Simulation summary

a calculation of effective masses (r2SCAN on HSE06+D3's structure, without spin-orbit coupling) predicts that In7Zr2Se6Cl9 (No. 174) has a lowest hole effective mass in any crystal direction of 5.02 m0, a splitting between the top two valence bands at the VBM of 0.75 eV, a smallest vertical gap to the next band up among states near the conduction band edge of 0.08 eV, a minimum splitting between the top two valence bands near the VBM of 0.38 eV, a splitting between the spin-up and spin-down conduction band minima of 0.00 eV and an absolute VBM offset between spin channels of 0.00 eV.

a calculation of effective masses (r2SCAN on HSE06's structure, without spin-orbit coupling) predicts that calcium gold oxide (CaAu2O4) (No. 88) has a lowest hole effective mass in any crystal direction of 5.04 m0, a mh* along the heaviest direction of 5.92 m0, a splitting between the top two valence bands at the VBM of 0.25 eV, a smallest vertical gap to the next band up among states near the conduction band edge of 0.57 eV and a minimum splitting between the top two valence bands near the VBM of 0.00 eV.

a calculation of effective masses (r2SCAN on HSE06's structure, without spin-orbit coupling) predicts that rubidium rhodium indium hydride (Rb2RhInH6) (No. 225) has a lowest hole effective mass in any crystal direction of 0.18 m0, a mh* along the heaviest direction of 0.18 m0, a splitting between the top two valence bands at the VBM of 1.16 eV, a smallest vertical gap to the next band up among states near the conduction band edge of 0.00 eV, a minimum splitting between the top two valence bands near the VBM of 1.06 eV and a splitting between the spin-up and spin-down conduction band minima of 0.00 eV.

a calculation of effective masses (r2SCAN on HSE06's structure, without spin-orbit coupling) predicts that ordered SrSn0.5Si0.5O3 (No. 225) has a lowest hole effective mass in any crystal direction of 1.72 m0, a mh* along the heaviest direction of 1.72 m0, a splitting between the top two valence bands at the VBM of 0.00 eV, a smallest vertical gap to the next band up among states near the conduction band edge of 3.20 eV and a minimum splitting between the top two valence bands near the VBM of 0.00 eV.

a calculation of effective masses (r2SCAN on HSE06+D3's structure, without spin-orbit coupling) predicts that lanthanum cadmium iodide (LaCd2I7) (No. 12) has a lowest hole effective mass in any crystal direction of 1.69 m0, a mh* along the heaviest direction of 3.34 m0, a splitting between the top two valence bands at the VBM of 0.26 eV, a smallest vertical gap to the next band up among states near the conduction band edge of 0.09 eV, a minimum splitting between the top two valence bands near the VBM of 0.09 eV and a splitting between the spin-up and spin-down conduction band minima of 0.00 eV.

a calculation of effective masses (r2SCAN on HSE06's structure, without spin-orbit coupling) predicts that ZnInPS (R3m) has a lowest hole effective mass in any crystal direction of 0.35 m0, a mh* along the heaviest direction of 2.48 m0, a splitting between the top two valence bands at the VBM of 0.00 eV, a smallest vertical gap to the next band up among states near the conduction band edge of 1.18 eV, a minimum splitting between the top two valence bands near the VBM of 0.00 eV and a larger of mean me* and mean mh* at the r²SCAN level of 0.48 m0.

a calculation of effective masses (r2SCAN on HSE06's structure, without spin-orbit coupling) predicts that thallium antimony disulfide (TlSbS2) (No. 15) has a lowest hole effective mass in any crystal direction of 0.59 m0, a mh* along the heaviest direction of 1.59 m0, a splitting between the top two valence bands at the VBM of 0.00 eV, a smallest vertical gap to the next band up among states near the conduction band edge of 0.02 eV, a minimum splitting between the top two valence bands near the VBM of 0.00 eV and a larger of mean me* and mean mh* at the r²SCAN level of 0.82 m0.

a calculation of effective masses (r2SCAN on HSE06's structure, without spin-orbit coupling) gives TaSbO4 (No. 15) a lowest hole effective mass in any crystal direction of 0.31 m0, a mh* along the heaviest direction of 2.45 m0, a splitting between the top two valence bands at the VBM of 0.56 eV, a smallest vertical gap to the next band up among states near the conduction band edge of 0.25 eV and a minimum splitting between the top two valence bands near the VBM of 0.46 eV.

a calculation of effective masses (r2SCAN on HSE06's structure, without spin-orbit coupling) predicts that barium tellurite (BaTeO3) (No. 11) has a lowest hole effective mass in any crystal direction of 0.55 m0, a mh* along the heaviest direction of 13.11 m0, a splitting between the top two valence bands at the VBM of 0.02 eV, a smallest vertical gap to the next band up among states near the conduction band edge of 1.05 eV and a minimum splitting between the top two valence bands near the VBM of 0.00 eV.

a calculation of effective masses (r2SCAN on HSE06's structure, without spin-orbit coupling) predicts that stannite Cu2ZnGeS4 (I-42m) has a lowest hole effective mass in any crystal direction of 0.85 m0, a mh* along the heaviest direction of 0.89 m0, a splitting between the top two valence bands at the VBM of 0.00 eV, a smallest vertical gap to the next band up among states near the conduction band edge of 1.32 eV, a minimum splitting between the top two valence bands near the VBM of 0.00 eV and a larger of mean me* and mean mh* at the r²SCAN level of 0.86 m0.

a calculation of effective masses (r2SCAN on HSE06's structure, without spin-orbit coupling) gives baria (BaO) (No. 129) a lowest hole effective mass in any crystal direction of 1.537 m0, a mh* along the heaviest direction of 3.606 m0 and a splitting between the top two valence bands at the VBM of 0.67 eV.

a calculation of effective masses (r2SCAN on HSE06's structure, without spin-orbit coupling) gives potassium lead oxide (K2Pb2O3) (No. 155) a lowest hole effective mass in any crystal direction of 0.39 m0, a mh* along the heaviest direction of 0.85 m0, a splitting between the top two valence bands at the VBM of 1.37 eV, a smallest vertical gap to the next band up among states near the conduction band edge of 0.00 eV and a minimum splitting between the top two valence bands near the VBM of 1.28 eV.